Computed values

DFT-r2SCAN gives orthorhombic Mg2Co3Ga4 (Fmmm, no. 69) (remark: elastically unstable) an elastic constant (C11) of 158 GPa, an elastic constant (C12) of 79.0 GPa, an elastic constant (C13) of 34.1 GPa, an elastic constant (C22) of 195 GPa, an elastic constant (C23) of 54.0 GPa and an elastic constant (C33) of 226 GPa.
r2SCAN+rVV10 gives monoclinic La6PTe5 (C2/m, no. 12) an elastic constant (C11) of 99.4 GPa, an elastic constant (C12) of 33.9 GPa, an elastic constant (C13) of 49.7 GPa, an elastic constant (C22) of 99.0 GPa, an elastic constant (C23) of 49.4 GPa and an elastic constant (C33) of 82.5 GPa.
DFT-r2SCAN gives Sr2InHfO6 (P21/c) an elastic constant (C11) of 208 GPa, an elastic constant (C12) of 115 GPa, an elastic constant (C13) of 95.8 GPa, an elastic constant (C22) of 205 GPa, an elastic constant (C23) of 84.6 GPa and an elastic constant (C33) of 231 GPa.
r2SCAN+U predicts that monoclinic Zn2Mn3O8 (C2/m, no. 12) has an elastic constant (C46) of -18.1 GPa.